Calculated properties

With DFT-HSE06, we obtain for antimony replacing indium (Sb_In) in InP (uncharged) (remark: from a small supercell, whose images affect the defect strongly; the force constants are rough) a diagonal element of the isotropic on-site force-constant matrix of Sb of 8.0 eV/Å².
Calculations on a substitutional antimony impurity (Sb_C) in C [#227] (neutral charge state with 1 unpaired electron) with DFT-r2SCAN (remark: rough, as its electronic state depends on the k-points; the force constants are rough; sensitive to a small gap between the defect's levels) yield an on-site spring constant k_min of antimony in the most compliant direction of 49.6 eV/Å², an on-site force constant of Sb along the intermediate principal axis of 60.1 eV/Å² and a largest eigenvalue of the on-site force-constant matrix of Sb of 60.1 eV/Å².
Calculations on antimony replacing gallium (Sb_Ga) in GaN (charge state +2) with DFT-r2SCAN yield an on-site spring constant k_min of antimony in the most compliant direction of 30.2 eV/Å², an on-site force constant of Sb along the intermediate principal axis of 32.6 eV/Å² and a largest eigenvalue of the on-site force-constant matrix of Sb of 32.6 eV/Å².
With DFT-r2SCAN, we obtain for antimony replacing germanium (Sb_Ge) in zinc-blende GeSi [#216] (ordered cell, defect charge +1) a diagonal element of the isotropic on-site force-constant matrix of Sb of 12.3 eV/Å².
With DFT-r2SCAN, we obtain for antimony replacing boron (Sb_B) in zinc-blende BP (+1 charge state with 1 unpaired e⁻) an on-site spring constant k_min of antimony in the most compliant direction of 21.8 eV/Å², an on-site force constant of Sb along the intermediate principal axis of 22.0 eV/Å² and a largest eigenvalue of the on-site force-constant matrix of Sb of 22.0 eV/Å².
With DFT-r2SCAN, we obtain for antimony replacing magnesium (Sb_Mg) in MgO (charge state +3) a diagonal element of the isotropic on-site force-constant matrix of Sb of 43.0 eV/Å².
With DFT-r2SCAN, we obtain for antimony replacing boron (Sb_B) in cubic BAs [#216] (+1 charge state with 1 unpaired e⁻) an on-site spring constant k_min of antimony in the most compliant direction of 17.3 eV/Å², an on-site force constant of Sb along the intermediate principal axis of 17.9 eV/Å² and a largest eigenvalue of the on-site force-constant matrix of Sb of 17.9 eV/Å².
Calculations on antimony replacing aluminum (Sb_Al) in AlN (charge state +2) with DFT-r2SCAN yield an on-site spring constant k_min of antimony in the most compliant direction of 31.4 eV/Å², an on-site force constant of Sb along the intermediate principal axis of 36.2 eV/Å² and a largest eigenvalue of the on-site force-constant matrix of Sb of 36.2 eV/Å².
Calculations on antimony replacing zinc (Sb_Zn) in ZnO (charge state +1) with DFT-r2SCAN yield an on-site spring constant k_min of antimony in the most compliant direction of 15.7 eV/Å², an on-site force constant of Sb along the intermediate principal axis of 16.4 eV/Å² and a largest eigenvalue of the on-site force-constant matrix of Sb of 17.4 eV/Å².
With DFT-r2SCAN, we obtain for antimony replacing carbon (Sb_C) in 4H-SiC (4H, hexagonal carbon site, neutral defect with 1 unpaired electron) an on-site spring constant k_min of antimony in the most compliant direction of 26.8 eV/Å², an on-site force constant of Sb along the intermediate principal axis of 27.6 eV/Å² and a largest eigenvalue of the on-site force-constant matrix of Sb of 28.0 eV/Å².
Calculations on Sb on Zn's site in ZnInGaO4 [R3m] (ordered model, charge +3) with DFT-HSE06 (remark: its small supercell probably lowers the symmetry) yield an on-site spring constant k_min of antimony in the most compliant direction of 34.2 eV/Å², an on-site force constant of Sb along the intermediate principal axis of 44.9 eV/Å² and a largest eigenvalue of the on-site force-constant matrix of Sb of 45.1 eV/Å².
Calculations on antimony replacing gallium (Sb_Ga) in GaP (uncharged) with DFT-r2SCAN (remark: its structure depends on the supercell's size) yield an on-site spring constant k_min of antimony in the most compliant direction of 7.3 eV/Å², an on-site force constant of Sb along the intermediate principal axis of 9.3 eV/Å² and a largest eigenvalue of the on-site force-constant matrix of Sb of 9.3 eV/Å².
With DFT-HSE06, we obtain for Sb on Al's site in alpha-Al2O3 [R-3c] (charge +2) an on-site spring constant k_min of antimony in the most compliant direction of 44.7 eV/Å², an on-site force constant of Sb along the intermediate principal axis of 50.0 eV/Å² and a largest eigenvalue of the on-site force-constant matrix of Sb of 50.0 eV/Å².
Calculations on antimony replacing gallium (Sb_Ga) in GaAs (+1 charge state with 1 unpaired e⁻) with DFT-r2SCAN yield a diagonal element of the isotropic on-site force-constant matrix of Sb of 9.5 eV/Å².
With DFT-r2SCAN, we obtain for AlSb a diagonal element of the isotropic on-site force-constant matrix of Sb of 9.1 eV/Å².
Calculations on a substitutional antimony impurity (Sb_Ge) in Ge (charge state +1) with DFT-r2SCAN yield a diagonal element of the isotropic on-site force-constant matrix of Sb of 11.2 eV/Å².